Simulation summary

* InPd₂Au in P4/mmm: DFT-PBEsol lowest zone-centre optic mode frequency (negative when imaginary) 101.0 1/cm, basal-plane resistivity due to electron-phonon scattering at 300 K 10.55 μΩ·cm, phonon-limited electrical resistivity ρc at 300 K 7.094 μΩ·cm, λep 0.119, conduction-electron mean free path at 300 K 27.75 nm
* Cd₂Zn₂SSe₂Te in Amm2: DFT (r2SCAN) lowest zone-centre optic mode frequency (negative when imaginary) 37.71 1/cm
* Ba2LaRuO6 in R-3, +2% uniaxial strain along [0001]: DFT (r2SCAN) (remark: not the ground state) lowest zone-centre optic mode frequency (negative when imaginary) -37.64 1/cm
* ordered W₀.₅Mo₀.₅Se₂ in R3m, on the lattice of WMoS4: r2SCAN+rVV10 lowest zone-centre optic mode frequency (negative when imaginary) 39.17 1/cm
* Co2FePd5 in I4/mmm: hybrid DFT (HSE06) lowest zone-centre optic mode frequency (negative when imaginary) 40.75 1/cm
* InAl4N5 in R-3m, at 8 GPa: DFT-PBEsol lowest zone-centre optic mode frequency (negative when imaginary) 125.5 1/cm, directionally averaged lattice thermal conductivity κL at 300 K 25.39 W/mK, κ_lat ⊥ c at 300 K 30.38 W/mK, c-axis lattice thermal conductivity at 300 K 15.42 W/mK, mean κ_lat of the monoisotopic crystal at T = 300 K 25.43 W/mK
* Cs2SeI4 in I4/mmm, -1.2% biaxial strain in the (001) plane: DFT (r2SCAN) lowest zone-centre optic mode frequency (negative when imaginary) 14.37 1/cm, relative permittivity εr (electronic contribution, averaged over directions) 3.655, orientationally averaged refractive index in the long-wavelength limit 1.912
* InHg₂AgSe₃S in Cm: DFT (r2SCAN) lowest zone-centre optic mode frequency (negative when imaginary) 20.43 1/cm
* Ni6AlSi in P4/mmm: hybrid DFT (HSE06) (remark: doubtful) lowest zone-centre optic mode frequency (negative when imaginary) 151.9 1/cm
* BaPt2In in R-3m: hybrid DFT (HSE06) lowest zone-centre optic mode frequency (negative when imaginary) 54.57 1/cm
* ZrNbCSi in P-3m1: PET-MAD-S 1.6 (machine-learned potential) lowest zone-centre optic mode frequency (negative when imaginary) 99.84 1/cm
* NiCoO₃ in R-3: CHGNet 0.3.0 (machine-learned potential) lowest zone-centre optic mode frequency (negative when imaginary) 123.3 1/cm